Computed values

| Formula | Symmetry | Functional | Volumetric mass density [g/cc] | Mean NN distance [Å] | a [Å] | c lattice constant [Å] | ⟨d⟩ from the B site to its 6 NNs [Å] |
|---|---|---|---|---|---|---|---|
| ScBAlN3 | P3m1 | PBEsol | 4.171 | 1.981 | 2.870 | 6.961 | 1.918 |